Relaxed structures from a DFT study of K on In's site in InAlP2 (P-4m2)

They can include metastable forms and reference structures, such as a clean host or a free molecule. Learned potentials proposed many of the starting structures, and made any amorphous part.

A periodic cell (Al12In11KP24, charge -2), relaxed in r2SCAN with forces of up to 0.13 eV/Å left:
48
Lattice="-4.0164 -8.0328 -5.6938 4.0164 -8.0328 5.6938 -8.0328 4.0164 5.6938" pbc="T T T"
Al -1.977 -10.084 -2.761
Al -5.997 -5.972 -2.812
Al -1.993 -5.959 -2.78
P -1.959 -8.014 -1.558
P -1.955 -12.118 -1.522
P -6.03 -8.014 -1.547
P -6.025 -3.972 -1.496
P -1.957 -3.947 -1.507
In 0.008 -12.184 0.038
In 0.002 -8.061 0.036
In -8.026 -8.015 0.007
In -3.98 -8.002 -0.048
In -8.065 -3.981 -0.006
In -3.985 -3.984 0.002
K 0.02 -0.149 0.048
P -0.026 -10.109 1.487
P -3.982 -10.009 1.473
P -4.025 -6.011 1.541
P -0.041 -6.017 1.488
P -8.042 -6.004 1.561
P -8.039 -1.983 1.572
P -4.005 -1.98 1.564
P 0.036 -13.946 1.77
P 0.015 -2.291 1.872
Al -5.981 -10.048 2.778
Al -2.003 -10.046 2.823
Al 1.957 -10.034 2.802
Al -2.014 -6.022 2.841
Al 1.958 -6.034 2.795
Al -6.031 -6.025 2.851
Al -6.018 -1.991 2.854
Al -2.02 -2.045 2.922
P -5.825 -12.03 3.926
P 1.866 -8.031 3.915
P -6.04 -8.054 4.118
P -2.031 -8.037 4.125
P -6.031 -4.013 4.148
P -6.011 0.033 4.134
P -2.061 -4.058 4.207
In 0.053 -8.05 5.611
In -4.033 -8.031 5.672
In -4.044 -4.051 5.746
In 0.021 -4.036 5.673
In -8.006 0.057 5.727
P 0.062 -6.076 7.191
P -4.028 -1.996 7.23
P -4.017 -6.061 7.265
Al -1.934 -5.999 8.488

A periodic cell (Al12In11KP24), relaxed in r2SCAN with forces of up to 0.16 eV/Å left:
48
Lattice="-4.0164 -8.0328 -5.6938 4.0164 -8.0328 5.6938 -8.0328 4.0164 5.6938" pbc="T T T"
P -4.028 -6.156 -4.076
Al -2.076 -5.977 -2.846
Al -5.991 -5.906 -2.848
Al -2.013 -10.183 -2.596
P -2.001 -8.04 -1.57
P -1.858 -12.208 -1.464
P -6.093 -7.86 -1.469
P -2.017 -3.966 -1.533
P -6.053 -3.929 -1.533
In -8.135 -3.909 -0.081
In -3.997 -7.974 -0.032
In -8.132 -7.907 0.017
In -4.043 -3.943 -0.008
In -3.867 -12.069 0.068
In -0.095 -4.212 0.065
P 0.058 -10.148 1.512
P -3.934 -9.978 1.475
P 0.067 -6.221 1.519
P -4.03 -5.968 1.523
P -8.12 -1.92 1.525
P -4.173 -1.889 1.502
P -8.189 -5.924 1.57
P -0.361 -2.784 2.356
Al -1.969 -6.092 2.736
Al -5.933 -9.979 2.752
Al -1.949 -10.01 2.807
Al -6.077 -5.986 2.78
Al -6.149 -1.86 2.82
Al -2.343 -1.721 2.907
P -1.611 -3.942 3.831
P -6.013 -11.919 3.973
P -6.009 -3.943 4.024
P 2.183 -8.067 4.148
P -5.999 -7.984 4.067
P -1.964 -8.009 4.101
P -6.133 0.14 4.174
In -3.989 -7.99 5.612
In 0.128 -7.959 5.553
In -7.99 -4.171 5.638
In -4.124 -3.913 5.691
In -7.886 -8.243 5.767
K -7.69 3.191 6.088
P -3.958 -5.969 7.137
P 0.034 -6.047 7.236
P -3.97 -1.916 7.177
Al -5.988 -5.956 8.515
Al -1.974 -5.883 8.488
Al -5.955 -2.126 8.552

A periodic cell (Al12In11KP24, atomic moments summing to 1 μB), relaxed in r2SCAN:
48
Lattice="-4.0164 -8.0328 -5.6938 4.0164 -8.0328 5.6938 -8.0328 4.0164 5.6938" pbc="T T T"
Al -6.016 -5.98 -2.77
P -1.962 -12.109 -1.53
P -5.992 -8.029 -1.546
P -1.958 -8.037 -1.533
P -6.066 -3.981 -1.495
P -1.966 -3.961 -1.499
In -3.987 -12.06 -0.009
In -8.001 -8.018 -0.001
In -3.977 -8.032 -0.006
In -8.15 -4.001 -0.015
In -4.018 -4.005 -0.003
P -0.011 -10.092 1.497
P -3.986 -10.048 1.518
P -8.005 -6.014 1.549
P -3.996 -6.017 1.534
P -0.01 -5.987 1.489
P -8.003 -2.002 1.563
P -3.963 -2 1.551
P 0.072 -13.811 1.83
P 0.073 -2.209 1.792
Al -5.978 -10.103 2.834
Al -2.004 -10.067 2.831
Al -6 -6.028 2.831
Al -1.997 -6.012 2.828
Al -5.987 -2.001 2.839
Al -9.942 -6.054 2.918
Al -9.933 -1.976 2.942
Al -1.983 -2.041 2.913
P 1.531 -8.04 3.686
P -6.082 -12.058 4.103
P -6.006 -8.056 4.098
P -2.058 -8.038 4.097
P -5.995 -4.019 4.126
P -5.973 0.017 4.114
P -2.009 -4.052 4.176
In -7.981 -8.12 5.659
In -4.036 -8.049 5.684
In -0.089 -8.038 5.677
In -7.99 -4.024 5.694
In -4.019 -4.036 5.706
In -7.962 0.089 5.669
K 3.474 -7.993 5.757
P -3.976 -6.047 7.231
P 0.067 -6.039 7.222
P -3.976 -2.006 7.213
Al -6.016 -6.117 8.428
Al -6.013 -1.935 8.415
Al -1.945 -5.982 8.531

A periodic cell (Al12In11KP24, charge +2, atomic moments summing to 1 μB), relaxed in r2SCAN with forces of up to 0.11 eV/Å left:
48
Lattice="-4.0164 -8.0328 -5.6938 4.0164 -8.0328 5.6938 -8.0328 4.0164 5.6938" pbc="T T T"
K -4.057 -7.667 -4.798
Al -6.139 -5.75 -2.741
Al -1.942 -5.76 -2.726
P -2.073 -12.128 -1.671
P -2.08 -7.99 -1.678
P -5.938 -7.925 -1.681
P -6.2 -3.909 -1.323
P -1.927 -3.934 -1.308
In -4.015 -8.043 -0.025
In -8.304 -3.989 0.061
In -4.053 -3.986 0.066
P -3.952 -10.065 1.5
P -8.031 -6.054 1.504
P -3.958 -6.043 1.505
P 0.041 -6.285 1.554
P -8.1 -1.966 1.572
P -4.034 -1.977 1.57
P 0.032 -10.614 1.824
P -0.001 -2.451 1.808
P -0.015 -12.904 1.905
Al -5.993 -10.115 2.737
Al -5.978 -6.042 2.727
Al -9.974 -6.06 2.832
Al -1.981 -6.063 2.827
Al -6.059 -2.016 2.82
Al -2.057 -10.074 2.944
Al -2.079 -2.014 2.889
P -5.859 -8.069 3.971
P -6.224 -12.063 4.074
P 2.189 -8.053 4.092
P -1.911 -8.036 4.139
P -5.985 -4.082 4.064
P -1.983 -4.053 4.12
P -6.007 -0.021 4.103
In -7.96 -8.135 5.214
In -8.039 -4.093 5.499
In -3.96 0.023 5.577
In -3.942 -8.056 5.661
In 0.142 -8.031 5.669
In -4.007 -4.061 5.661
In 0.014 -4.045 5.684
In -7.898 -0.211 5.734
P -3.954 -1.995 7.11
P -4.008 -6.067 7.188
P 0.008 -6.014 7.244
Al -5.921 -2.108 8.434
Al -2.042 -6.035 8.51
Al -5.879 -6.084 8.634

A periodic cell (Al12In11KP24, charge +4), relaxed in r2SCAN with forces of up to 0.17 eV/Å left:
48
Lattice="-4.0164 -8.0328 -5.6938 4.0164 -8.0328 5.6938 -8.0328 4.0164 5.6938" pbc="T T T"
Al -6.133 -5.985 -2.914
P -2.497 -11.773 -1.909
P -5.802 -3.999 -1.656
P -6.006 -7.983 -1.603
P -1.977 -7.887 -1.505
P -1.892 -3.978 -1.373
In -7.809 -4.071 -0.171
In -0.129 -11.998 -0.142
In -4.166 -11.87 0.028
In -4.042 -7.858 -0.039
K -11.348 -4.607 0.062
In -3.984 -3.935 0.078
In 0.127 -4.215 0.219
P -0.864 -14.176 0.778
P -7.891 -6.011 1.423
P -7.951 -2.049 1.408
P -0.067 -10.086 1.519
P -3.97 -9.849 1.485
P -3.968 -5.948 1.569
P -3.932 -1.917 1.608
P 0 -6.217 1.697
P 0.3 -2.612 2.254
Al -5.993 -10.068 2.654
Al -5.965 -6.071 2.806
Al -5.981 -2.112 2.817
Al -2.03 -10.001 2.85
Al -2.03 -6.027 2.912
Al 1.974 -5.928 2.93
Al -9.667 -5.722 2.863
Al -1.989 -2.056 3.029
Al -9.499 -1.924 3.116
P -5.42 -12.336 3.458
P -6.136 -8.119 4.047
P -6.067 -4.093 4.098
P -2.067 -8.02 4.183
P -2.153 -4.055 4.24
P -6.061 -0.182 4.207
P 2.081 -7.26 4.877
In -4.152 -8.056 5.602
In -7.973 -4.041 5.712
In -4.159 -3.982 5.721
In -3.983 -0.049 5.665
In -0.138 -7.936 5.786
P -4.178 -6.061 7.173
P -4.081 -2.015 7.28
P -0.289 -5.535 7.63
Al -6.098 -6.406 8.345
Al -2.335 -6.375 8.527

A periodic cell (Al12In11KP24, charge -1, atomic moments summing to 0.5 μB), relaxed in r2SCAN with forces of up to 0.13 eV/Å left:
48
Lattice="-4.0164 -8.0328 -5.6938 4.0164 -8.0328 5.6938 -8.0328 4.0164 5.6938" pbc="T T T"
K -3.987 -7.95 -5.131
Al -6.107 -5.951 -2.793
Al -1.948 -5.939 -2.761
P -6.025 -8.032 -1.603
P -2.004 -8.035 -1.6
P -1.963 -12.127 -1.54
P -6.092 -3.957 -1.502
P -1.981 -3.938 -1.501
In -4.012 -8.034 -0.052
In -8.161 -3.992 -0.052
In -4.031 -4.003 -0.014
P -4.006 -10.042 1.483
P -0.007 -10.035 1.498
P -8.045 -6.024 1.515
P -4.015 -6.03 1.507
P -0.003 -6.038 1.496
P -8.06 -1.994 1.536
P -4.014 -1.994 1.524
P 0 -13.522 1.941
P 0.011 -2.428 1.858
Al -6.01 -10.102 2.784
Al -2.014 -10.045 2.799
Al -6.028 -6.034 2.794
Al -2.003 -6.036 2.805
Al -6.029 -2.007 2.799
Al -9.988 -6.102 2.897
Al -2.054 -2.081 2.886
P -6.065 -12.063 4.035
P -5.996 -8.06 4.069
P -1.996 -8.043 4.094
P 2.07 -8.04 4.064
P -6.036 -4.024 4.088
P -6.01 0.006 4.083
P -2.058 -4.078 4.173
In -7.981 -8.036 5.626
In -3.999 -8.036 5.646
In 0.084 -8.047 5.577
In -4.062 -4.052 5.697
In -8.032 -4.017 5.665
In 0.013 -4.039 5.659
In -7.984 0.015 5.651
In -4.019 -0.006 5.659
P -4.035 -6.062 7.213
P 0.011 -6.057 7.188
P -4.022 -2.008 7.19
Al -6.042 -5.983 8.513
Al -1.995 -5.996 8.481
Al -6.033 -2.07 8.499

A periodic cell (Al12In11KP24, charge +1, atomic moments summing to 0.5 μB), relaxed in r2SCAN with forces of up to 0.13 eV/Å left:
48
Lattice="-4.0164 -8.0328 -5.6938 4.0164 -8.0328 5.6938 -8.0328 4.0164 5.6938" pbc="T T T"
P -4.039 -6.177 -4.081
Al -2.105 -5.984 -2.821
Al -5.999 -5.922 -2.839
Al -2.033 -10.187 -2.572
P -2.008 -8.048 -1.551
P -1.856 -12.216 -1.456
P -6.096 -7.863 -1.458
P -2.045 -3.967 -1.525
P -6.073 -3.938 -1.527
In -4.006 -7.984 -0.013
In -8.14 -7.9 0.004
In -4.058 -3.95 0.018
In -8.072 -3.914 0.034
In -3.871 -12.075 0.057
In -0.13 -4.22 0.078
P 0.049 -10.147 1.527
P -3.94 -10.001 1.497
P 0.07 -6.224 1.528
P -4.031 -5.98 1.541
P -8.145 -1.896 1.546
P -4.179 -1.887 1.51
P -8.205 -5.95 1.593
P -0.366 -2.772 2.347
Al -5.975 -9.901 2.71
Al -1.96 -6.098 2.743
Al -1.949 -10.007 2.825
Al -6.077 -5.99 2.789
Al -6.158 -1.874 2.825
Al -2.348 -1.717 2.912
P -5.812 -11.951 3.84
P -1.609 -3.941 3.827
P -6.022 -3.951 4.024
P 2.258 -8.072 4.131
P -6.011 -7.98 4.09
P -1.923 -8.011 4.114
P -6.158 0.117 4.186
In -3.968 -8.004 5.589
In 0.189 -7.972 5.565
In -7.991 -4.173 5.649
In -4.103 -3.91 5.65
In -7.898 -8.235 5.795
K -7.552 3.188 6.055
P -3.987 -5.977 7.105
P 0.031 -6.046 7.238
P -3.99 -1.917 7.157
Al -2.02 -6.005 8.425
Al -5.989 -5.972 8.511
Al -5.952 -2.118 8.546

A periodic cell (Al12In11KP24, charge +3, atomic moments summing to 0.5 μB), relaxed in r2SCAN with forces of up to 0.17 eV/Å left:
48
Lattice="-4.0164 -8.0328 -5.6938 4.0164 -8.0328 5.6938 -8.0328 4.0164 5.6938" pbc="T T T"
Al -6.119 -6.028 -2.747
P -2.012 -11.665 -1.674
P -6.008 -8.033 -1.482
P -1.961 -7.964 -1.5
P -5.832 -4.017 -1.536
P -1.904 -4.014 -1.421
In -3.944 -11.938 -0.039
In -3.982 -7.906 0.02
In -7.863 -4.175 -0.044
In -3.957 -4.004 0.108
In 0.122 -3.926 0.265
P -0.829 -14.287 0.937
P -0.045 -10.102 1.517
P -3.92 -9.934 1.518
P -7.991 -6.083 1.547
P -7.918 -2.104 1.472
P 0.002 -1.721 1.458
P -3.973 -5.998 1.64
P 0.026 -6.05 1.657
P -3.935 -2.016 1.687
Al -5.92 -10.146 2.729
Al -10.056 -5.765 2.684
Al -1.988 -10.073 2.886
Al -6.01 -6.151 2.866
Al -1.976 -5.994 2.926
Al 1.973 -5.697 2.945
Al -5.976 -2.198 2.891
Al -1.847 -1.973 2.897
Al -9.473 -1.988 3.179
P -5.434 -12.405 3.609
P -6.019 -8.207 4.12
P -1.938 -8.041 4.156
P -6.004 -4.174 4.173
P -1.97 -3.989 4.19
P -6.036 -0.276 4.273
P 1.604 -6.495 5.234
In -3.998 -8.158 5.586
In -8.096 -8.052 5.555
In -7.95 -4.009 5.738
In -4.004 -4.024 5.694
In -3.977 -0.1 5.772
In -0.183 -8.07 5.934
P -4.064 -6.148 7.164
P -4.048 -2.128 7.386
P -0.25 -5.473 7.735
Al -6.084 -6.709 8.103
Al -2.209 -6.496 8.56
K -4.414 -4.535 10.057

A periodic cell (Al12In11KP24, charge +2, atomic moments summing to 1 μB), relaxed in r2SCAN with forces of up to 0.12 eV/Å left:
48
Lattice="-4.0164 -8.0328 -5.6938 4.0164 -8.0328 5.6938 -8.0328 4.0164 5.6938" pbc="T T T"
P -4.038 -6.259 -4.13
Al -2.081 -10.043 -2.772
Al -5.982 -6.138 -2.825
Al -2.098 -6.086 -2.809
P -2.052 -12.072 -1.524
P -6.15 -8.113 -1.471
P -5.919 -4.157 -1.487
P -2.063 -4.062 -1.529
P -2.085 -8.085 -1.442
In -4.146 -7.932 -0.014
In -0.065 -3.986 -0.009
In -7.941 -3.926 -0.024
In -0.102 -12.239 0.097
In -0.068 -8.072 0.072
In -3.986 -4.129 0.106
P -8.17 -5.929 1.536
P -0.099 -10.135 1.551
P -0.141 -6.006 1.553
P -4.1 -2.107 1.626
P -8.123 -1.982 1.576
P -4.122 -6.117 1.697
P -0.117 -2.132 1.757
P -4.158 -10.497 1.936
Al 1.93 -10.169 2.782
Al -6.294 -9.696 2.803
Al 1.857 -5.963 2.809
Al -2.081 -6.099 2.93
Al -6.193 -5.907 2.893
Al -6.13 -1.926 2.88
Al -1.982 -10.171 2.989
Al -2.135 -2.094 2.962
P -5.327 -11.735 3.415
P 1.621 -8.083 3.858
P -6.099 0.161 4.107
P -2.073 -8.121 4.187
P -6.156 -7.874 4.224
P -2.097 -4.103 4.222
P -6.138 -3.918 4.184
In -0.046 -8.208 5.729
In -4.092 -8.021 5.713
In -0.037 -4.159 5.666
In -4.127 -3.994 5.715
In -4.16 0.095 5.705
P 0.108 -6.18 7.164
P -4.198 -1.936 7.207
P -4.054 -5.987 7.258
Al -1.905 -6.002 8.309
K -3.669 -4.378 10.72

A periodic cell (Al12In11KP24, charge +1, atomic moments summing to 0.5 μB), relaxed in r2SCAN with forces of up to 0.12 eV/Å left:
48
Lattice="-4.0164 -8.0328 -5.6938 4.0164 -8.0328 5.6938 -8.0328 4.0164 5.6938" pbc="T T T"
P -3.959 -6.232 -4.113
Al -5.914 -6.107 -2.846
Al -2.048 -6.036 -2.786
Al -2 -10.049 -2.73
P -1.952 -12.098 -1.53
P -6.086 -8.076 -1.47
P -5.821 -4.12 -1.505
P -1.974 -4.014 -1.524
P -2.013 -8.063 -1.429
K -11.221 -4.462 -0.348
In -8.117 -7.914 0.008
In -4.081 -7.936 0.002
In 0.001 -4.007 0.015
In -7.811 -3.87 -0.035
In -0.018 -12.213 0.125
In 0.011 -8.057 0.089
In -3.892 -4.081 0.11
P -8.114 -5.889 1.524
P 0.018 -10.108 1.563
P -0.038 -6.01 1.583
P -4.04 -2.038 1.601
P -8.068 -1.945 1.573
P -4.052 -6.085 1.685
P -4.072 -10.456 1.898
P -0.063 -2.221 1.852
Al -6.255 -9.691 2.791
Al 2.02 -10.021 2.864
Al -2.003 -6.093 2.918
Al 1.948 -6.089 2.887
Al -6.127 -5.886 2.884
Al -6.061 -1.887 2.865
Al -1.888 -10.131 2.958
Al -2.112 -2.072 2.98
P -5.233 -11.693 3.378
P 2.144 -8.067 4.107
P -6.041 0.201 4.106
P -1.961 -8.104 4.185
P -6.087 -7.862 4.208
P -2.022 -4.093 4.219
P -6.072 -3.889 4.167
In 0.173 -8.175 5.604
In -4 -7.988 5.684
In 0.061 -4.155 5.657
In -4.055 -3.975 5.71
P 0.168 -6.183 7.152
P -3.995 -5.976 7.233
P -4.149 -1.91 7.186
Al -1.854 -5.971 8.275

A periodic cell (Al12In11KP24, atomic moments summing to 1 μB), relaxed in r2SCAN:
48
Lattice="-4.0164 -8.0328 -5.6938 4.0164 -8.0328 5.6938 -8.0328 4.0164 5.6938" pbc="T T T"
Al -6.033 -6.012 -2.68
P -1.951 -12.149 -1.497
P -5.972 -8.075 -1.5
P -1.943 -8.093 -1.49
P -6.051 -4.003 -1.427
P -1.936 -3.999 -1.437
In -3.971 -12.102 0.034
In -7.99 -8.059 0.038
In -3.959 -8.065 0.04
In -8.145 -4.055 0.043
In -3.993 -4.042 0.06
P 0.012 -10.101 1.549
P 0.007 -6.017 1.533
P -3.962 -10.086 1.559
P -7.997 -6.065 1.603
P -3.974 -6.061 1.589
P -7.982 -2.046 1.606
P -3.936 -2.046 1.619
P 0.087 -2.06 1.716
P 0.095 -13.669 1.99
Al -5.956 -10.149 2.867
Al -1.987 -10.1 2.88
Al -9.98 -6.1 2.922
Al -5.985 -6.073 2.873
Al -1.968 -6.048 2.88
Al -1.908 -2.079 2.922
Al -5.966 -2.048 2.891
Al -9.876 -2.019 3.025
P 1.587 -8.095 3.758
P -6.054 -12.107 4.132
P -5.972 -8.105 4.143
P -2.016 -8.076 4.148
P -5.977 -4.067 4.171
P -1.984 -4.079 4.211
P -5.97 -0.032 4.165
In -7.964 -8.081 5.68
In -3.998 -8.09 5.729
In -0.047 -8.102 5.737
In -3.991 -4.075 5.741
In -7.973 -4.039 5.735
K 3.542 -7.728 5.794
In -7.936 0.1 5.766
P -3.952 -6.088 7.269
P 0.091 -6.081 7.268
P -3.959 -2.048 7.256
Al -5.983 -6.165 8.479
Al -6.001 -1.986 8.455
Al -1.928 -6.042 8.578

A periodic cell (Al12In11KP24, atomic moments summing to 1 μB), relaxed in r2SCAN:
48
Lattice="-4.0164 -8.0328 -5.6938 4.0164 -8.0328 5.6938 -8.0328 4.0164 5.6938" pbc="T T T"
Al -2.091 -10.078 -2.791
Al -6.161 -6.015 -2.722
Al -1.972 -5.958 -2.667
P -2.02 -12.103 -1.533
P -6.072 -8.042 -1.505
P -2.015 -8.035 -1.521
P -6.036 -3.977 -1.479
P -1.988 -3.941 -1.444
In -0.045 -11.97 0.008
In -4.032 -7.993 -0.006
In -0.02 -7.978 0.04
In -8.007 -4.051 0.091
In -4.011 -4.003 0.076
In 0.001 -3.886 0.123
P -3.985 -10.032 1.495
P -0.019 -9.995 1.574
P -8.097 -6.07 1.597
P -4.054 -6.036 1.596
P -0.036 -5.979 1.569
P -8.103 -2.008 1.585
P -4.047 -1.993 1.601
P -0.034 -1.931 1.657
P -0.056 -13.576 2.002
Al -6.009 -10.022 2.726
Al -2.028 -10.028 2.86
Al 1.988 -10.011 2.877
Al -6.073 -6.066 2.873
Al 1.959 -6.098 2.865
Al -2.028 -6.034 2.875
Al -6.065 -2.04 2.872
Al -2.016 -2.025 2.882
P -5.585 -12.13 3.752
P 2.085 -8.054 4.122
P -6.055 -8.102 4.159
P -2.003 -8.045 4.16
P -6.067 -4.053 4.155
P -2.048 -4.036 4.169
P -6.081 -0.038 4.17
In 0.101 -8.099 5.627
K -7.543 -11.565 5.748
In -4.017 -8.063 5.682
In -4.047 -4.053 5.7
In -0.018 -4.046 5.685
In -4.067 -0.03 5.715
P -4.062 -6.07 7.232
P 0.007 -6.083 7.199
P -4.056 -2.045 7.247
Al -2.025 -6.18 8.438

A periodic cell (Al12In11KP24, charge -1, atomic moments summing to 0.5 μB), relaxed in r2SCAN with forces of up to 0.11 eV/Å left:
48
Lattice="-4.0164 -8.0328 -5.6938 4.0164 -8.0328 5.6938 -8.0328 4.0164 5.6938" pbc="T T T"
Al -2.033 -10.128 -2.817
Al -6.151 -5.995 -2.743
Al -1.923 -5.98 -2.712
P -2.005 -12.154 -1.553
P -6.041 -8.063 -1.568
P -2.01 -8.065 -1.568
P -6.082 -3.976 -1.489
P -1.98 -3.958 -1.486
In -4.021 -8.046 -0.033
In -0.007 -8.01 -0.008
In -8.159 -4.053 -0.024
In -4.027 -4.02 0.016
K 0.003 -15.621 0.282
P -4.022 -10.064 1.489
P -0.032 -10.033 1.505
P -8.068 -6.065 1.549
P -4.042 -6.056 1.536
P -0.036 -6.001 1.495
P -8.067 -2.036 1.542
P -4.019 -2.018 1.555
P 0.004 -2.075 1.685
P -0.015 -13.465 2.059
Al -6.021 -10.143 2.787
Al -2.039 -10.06 2.811
Al -6.057 -6.077 2.826
Al -2.02 -6.052 2.82
Al 1.957 -6.116 2.793
Al -6.039 -2.041 2.826
Al -1.999 -2.081 2.859
P -5.993 -12.129 3.991
P 1.985 -8.091 4.003
P -6.031 -8.115 4.1
P -2.022 -8.064 4.104
P -6.045 -4.06 4.112
P -6.037 -0.033 4.112
P -2.051 -4.079 4.157
In 0.063 -8.104 5.583
In -8.038 -7.999 5.642
In -4.019 -8.076 5.655
In -4.051 -4.075 5.695
In -0.01 -4.066 5.671
In -4.039 -0.037 5.679
In -7.997 0.104 5.73
P -4.035 -6.094 7.208
P 0.017 -6.103 7.177
P -4.043 -2.045 7.208
Al -1.99 -6.072 8.475
Al -6.051 -6.036 8.494

A periodic cell (Al12In11KP24, charge -1, atomic moments summing to 0.5 μB), relaxed in r2SCAN with forces of up to 0.15 eV/Å left:
48
Lattice="-4.0164 -8.0328 -5.6938 4.0164 -8.0328 5.6938 -8.0328 4.0164 5.6938" pbc="T T T"
P -3.954 -6.113 -4.067
Al -5.939 -6.022 -2.851
P -6.008 -8.052 -1.564
P -1.971 -8.035 -1.57
P -1.954 -12.107 -1.543
P -6.043 -4.024 -1.545
P -1.982 -3.978 -1.549
In -8.009 -8.022 -0.02
In -3.983 -8.043 -0.039
In -8.105 -4.013 -0.037
In -4.017 -4.019 -0.029
P -0.057 -10.167 1.428
P -3.989 -10.053 1.489
P -0.023 -6.061 1.482
P -8.014 -6.021 1.539
P -4.007 -6.032 1.518
P -8.015 -2.014 1.549
P -3.965 -2.016 1.537
P 0.066 -2.26 1.772
Al -5.968 -10.095 2.812
Al -2.007 -10.089 2.808
Al -6.012 -6.043 2.824
Al -2.012 -6.038 2.824
Al -5.997 -2.005 2.822
Al -9.975 -6.067 2.896
Al -1.961 -2.068 2.891
Al -10.024 -1.987 2.856
P 1.421 -8.007 3.607
P -6.011 -12.057 4.059
P -6.039 -8.066 4.095
P -2.082 -8.061 4.095
P -6.008 -4.027 4.113
P -5.997 0.007 4.109
P -2.033 -4.073 4.171
K 3.484 -8.333 5.499
In -8.008 -8.252 5.704
In -4.066 -8.059 5.674
In -0.092 -8.042 5.666
In -8.021 -4.085 5.668
In -4.035 -4.05 5.703
In 0.025 -4.046 5.656
In -7.998 0.021 5.682
P -4.01 -6.052 7.239
P 0.068 -6.051 7.208
P -3.98 -2.01 7.203
Al -6.098 -6.107 8.389
Al -6.018 -1.917 8.408
Al -1.942 -5.992 8.51

A periodic cell (Al12In11KP24, charge -2), relaxed in r2SCAN:
48
Lattice="-4.0164 -8.0328 -5.6938 4.0164 -8.0328 5.6938 -8.0328 4.0164 5.6938" pbc="T T T"
Al -2.008 -10.096 -2.785
Al -6.038 -5.96 -2.793
Al -1.975 -5.952 -2.758
P -1.982 -12.133 -1.551
P -6.037 -8.023 -1.56
P -1.975 -8.024 -1.565
P -6.087 -3.963 -1.489
P -1.953 -3.941 -1.497
In -3.997 -8.015 -0.053
In -0.001 -12.095 -0.001
In -0.003 -7.994 0.011
In -8.132 -3.994 -0.016
In -4.013 -3.996 -0.028
K -0.075 -15.837 0.098
P -4.002 -10.031 1.471
P -0.038 -10.04 1.458
P -8.064 -6.023 1.549
P -4.036 -6.02 1.527
P -0.048 -5.955 1.472
P -4.002 -1.996 1.544
P -8.054 -1.995 1.563
P 0.02 -2.098 1.756
P 0.022 -13.669 1.91
Al -5.999 -10.095 2.772
Al -2.016 -10.057 2.804
Al 1.936 -6.061 2.77
Al -6.049 -6.043 2.823
Al -2.019 -6.025 2.815
Al -6.021 -2.007 2.826
Al -1.996 -2.048 2.881
P -5.92 -12.089 3.943
P 1.858 -8.07 3.883
P -6.044 -8.078 4.093
P -2.036 -8.046 4.094
P -6.038 -4.027 4.117
P -6.02 0.007 4.114
P -2.045 -4.058 4.169
In -4.032 -8.057 5.647
In 0.047 -8.071 5.581
In 0.013 -4.051 5.667
In -4.046 -4.048 5.703
In -4.02 0.003 5.682
In -8.001 0.151 5.727
P -4.025 -6.072 7.209
P 0.052 -6.087 7.177
P -4.039 -2.013 7.21
Al -6.08 -6.05 8.456
Al -1.957 -6.041 8.458

A periodic cell (Al12In11KP24, charge -2), relaxed in r2SCAN:
48
Lattice="-4.0164 -8.0328 -5.6938 4.0164 -8.0328 5.6938 -8.0328 4.0164 5.6938" pbc="T T T"
K -4.045 -8.039 -5.611
Al -2.007 -10.115 -2.779
Al -6.033 -5.985 -2.815
Al -1.995 -5.967 -2.775
P -6.046 -8.039 -1.566
P -1.983 -8.039 -1.574
P -1.974 -12.146 -1.541
P -6.072 -3.987 -1.51
P -1.972 -3.96 -1.509
In -4.005 -8.029 -0.062
In 0.001 -12.162 0.012
In -0.015 -8.05 0.006
In -8.119 -4.007 -0.031
In -4.019 -4.013 -0.025
In 0.016 -3.94 0.025
P -0.041 -10.091 1.463
P -4.005 -10.039 1.461
P -8.074 -6.033 1.54
P -4.045 -6.036 1.523
P -0.056 -6.016 1.472
P -4.015 -2.012 1.542
P -8.062 -2.01 1.554
P 0.018 -13.839 1.823
P 0.004 -2.245 1.82
Al -6.003 -10.088 2.76
Al -2.022 -10.071 2.798
Al 1.945 -10.068 2.77
Al -6.059 -6.053 2.818
Al 1.935 -6.063 2.771
Al -2.03 -6.045 2.815
Al -6.035 -2.016 2.823
Al -2.022 -2.073 2.893
P -5.891 -12.08 3.916
P 1.862 -8.069 3.891
P -6.051 -8.082 4.09
P -2.039 -8.063 4.095
P -6.049 -4.039 4.113
P -6.032 0.001 4.11
P -2.07 -4.083 4.177
In -4.04 -8.068 5.643
In 0.045 -8.081 5.581
In -4.065 -4.067 5.709
In 0.004 -4.062 5.657
In -4.029 -0.01 5.676
P -4.036 -6.086 7.216
P 0.045 -6.098 7.171
P -4.047 -2.021 7.206
Al -1.962 -6.043 8.453

A periodic cell (Al12In11KP24, atomic moments summing to 1 μB), relaxed in r2SCAN:
48
Lattice="-4.0164 -8.0328 -5.6938 4.0164 -8.0328 5.6938 -8.0328 4.0164 5.6938" pbc="T T T"
Al -2.005 -10.095 -2.82
Al -6.074 -6 -2.719
P -1.997 -12.132 -1.546
P -6.011 -8.059 -1.539
P -1.987 -8.073 -1.532
P -6.08 -3.989 -1.468
P -1.972 -3.986 -1.481
In -3.999 -8.049 0
In -8.171 -4.055 0.002
In -4.025 -4.033 0.021
P -3.999 -10.071 1.517
P -0.028 -10.066 1.508
P -0.039 -5.979 1.483
P -8.041 -6.06 1.566
P -4.017 -6.051 1.553
P -8.018 -2.042 1.561
P -3.979 -2.037 1.579
P 0.038 -1.977 1.647
P 0.053 -13.631 1.963
Al -5.992 -10.147 2.825
Al -2.025 -10.083 2.84
Al -6.031 -6.067 2.837
Al -2.007 -6.033 2.838
Al -1.944 -2.057 2.873
Al -6.006 -2.04 2.854
Al -9.911 -2.005 2.979
P 1.548 -8.093 3.713
P -6.063 -12.112 4.075
P -6.015 -8.103 4.105
P -2.053 -8.061 4.109
P -6.016 -4.059 4.134
P -6.008 -0.025 4.129
P -2.013 -4.061 4.163
In -8.009 -8.04 5.64
In -4.037 -8.083 5.686
In -0.078 -8.099 5.695
K 3.551 -7.621 5.69
In -4.022 -4.062 5.695
In 0.007 -4.057 5.689
In -8.016 -4.005 5.691
In -4.01 -0.02 5.694
In -7.977 0.149 5.731
P -3.982 -6.078 7.222
P 0.061 -6.077 7.217
P -4.001 -2.041 7.221
Al -6.015 -6.156 8.431
Al -6.053 -1.976 8.407
Al -1.954 -6.046 8.527
